binary-encounter-Bethe (BEB) theory on G0W0 levels//ωB97X-D3(BJ) gives gaseous NbF2Cl3 (name: trichlorodifluoroniobium) (remark: not checked against measurements) a total electron-impact ionization cross section at 15 eV of 1.14 Å², a total electron-impact ionization cross section at 20 eV of 4.74 Å², a total electron-impact ionization cross section at 30 eV of 9.88 Å², a total electron-impact ionization cross section at 50 eV of 14.4 Å², a total electron-impact ionization cross section at 70 eV of 15.6 Å² and a total electron-impact ionization cross section at 100 eV of 15.6 Å².
binary-encounter-Bethe (BEB) theory on Hartree-Fock orbitals with an ωB97M-V threshold predicts that gaseous AsOF2 (name: difluorooxoarsenic) (remark: not checked against measurements; its ionization threshold is unsure) has a total electron-impact ionization cross section at 15 eV of 0.193 Å².